According to optB88-vdW, a sheet of HfTiS4 (on the lattice of HfTiSe4) has an electron affinity (EA) of 6.0 eV.
According to DFT-PBEsol, an atomically thin sheet of SnGeSb4Se4Te4 (remark: doubtful) has an electron affinity (EA) of 4.7 eV.
According to HSE06@PBE, a sheet of HfS2 has an electron affinity (EA) of 4.7 eV.
According to revPBE, an atomically thin sheet of zirconium tin platinum sulfide Zr2SnPtS8 has an electron affinity (EA) of 5.3 eV.
At the DFT-PBE level, an atomically thin sheet of cadmium tin bromide Cd2SnBr6 (at the lattice parameters of Mg2SnBr6) shows an electron affinity (EA) of 3.7 eV.
At the PBE0@PBE level, a sheet of AuBr (+2% biaxial strain in its plane) shows an electron affinity (EA) of 2.5 eV.
At the DFT (LDA) level, an atomically thin sheet of SnBiSbS4 (remark: doubtful) shows an electron affinity (EA) of 5.5 eV.
At the DFT-PBEsol level, an atomically thin sheet of Sn2S3Se (remark: doubtful) shows an electron affinity (EA) of 5.8 eV.
At the DFT-PBEsol level, an atomically thin sheet of GeSb2STe3 (remark: doubtful) shows an electron affinity (EA) of 4.4 eV.
According to DFT-PBE, an atomically thin sheet of GeSb2SeTe3 (remark: doubtful) has an electron affinity (EA) of 5.1 eV.
At the HSE06@PBE level, an atomically thin sheet of MoTe4Br (+1% in-plane uniaxial strain perpendicular to the shortest lattice vector) shows an electron affinity (EA) of 3.8 eV.
According to HSE06@PBE, an atomically thin sheet of In3TeSeS has an electron affinity (EA) of 4.1 eV.
According to LDA+SOC, an atomically thin sheet of tungsten molybdenum telluride WMoTe4 (+1.2% in-plane biaxial strain) has an electron affinity (EA) of 4.2 eV.
At the PBE+rVV10L level, an atomically thin sheet of In6TeSSe4 (+0.8% in-plane uniaxial strain perpendicular to the shortest lattice vector) (remark: doubtful) shows an electron affinity (EA) of 4.4 eV.
According to HSEsol, an atomically thin sheet of Al2SeS (at the lattice parameters of Ga2SeS) has an electron affinity (EA) of 3.9 eV.
At the DFT-PBEsol level, an atomically thin sheet of HfSSe (+2.4% in-plane biaxial strain) shows an electron affinity (EA) of 5.1 eV.
According to PBEsol+U, an atomically thin sheet of NiIBr (remark: doubtful) has an electron affinity (EA) of 4.4 eV.
At the DFT-r2SCAN level, an atomically thin sheet of TlBr (thallium bromide) (+3.2% in-plane biaxial strain) shows an electron affinity (EA) of 2.4 eV.
At the HSE06+D3(BJ) level, an atomically thin sheet of AsSbSTe2 (remark: doubtful: the k-points may have missed a band edge, or a crossing of bands) shows an electron affinity (EA) of 4.6 eV.
At the DFT-PBEsol level, an atomically thin sheet of Pb2SSe (+0.5% in-plane biaxial strain) shows an electron affinity (EA) of 3.0 eV.
According to PBE0@PBE, an atomically thin sheet of zinc tin oxide ZnSn5O6 (remark: doubtful) has an electron affinity (EA) of 1.9 eV.
According to RPBE, an atomically thin sheet of SnGeTe2 (remark: doubtful) has an electron affinity (EA) of 3.5 eV.
According to PBE0@PBE, an atomically thin sheet of BiSbSe3 (+1.5% in-plane biaxial strain) (remark: doubtful) has an electron affinity (EA) of 4.8 eV.
At the PBE0@PBE level, an atomically thin sheet of InSe (indium monoselenide) (+1.2% in-plane uniaxial strain perpendicular to the shortest lattice vector) shows an electron affinity (EA) of 4.1 eV.
According to DFT-PBE, an atomically thin sheet of As4P3Br3 (+2.4% uniaxial strain along the shortest lattice vector, other dimensions fixed) (remark: doubtful) has an electron affinity (EA) of 4.7 eV.
At the PBEsol+D3(BJ) level, an atomically thin sheet of indium gallium telluride InGaTe2 (remark: doubtful) shows an electron affinity (EA) of 3.6 eV.
At the PW91 level, an atomically thin sheet of ZrAsBr (remark: doubtful) shows an electron affinity (EA) of 3.6 eV.
At the DFT-PBE level, an atomically thin sheet of molybdenum tungsten selenide MoW3Se8 (+3% in-plane biaxial strain) shows an electron affinity (EA) of 4.1 eV.
At the DFT (LDA) level, an atomically thin sheet of Sb2SeTe2 (remark: doubtful) shows an electron affinity (EA) of 4.8 eV.
According to DFT-PBEsol, an atomically thin sheet of SnSSe has an electron affinity (EA) of 5.3 eV.
According to DFT-PBE, an atomically thin sheet of CdF2 (cadmium fluoride) (+3% in-plane biaxial strain) has an electron affinity (EA) of 4.9 eV.
At the DFT-PBEsol level, a sheet of InI shows an electron affinity (EA) of 2.9 eV.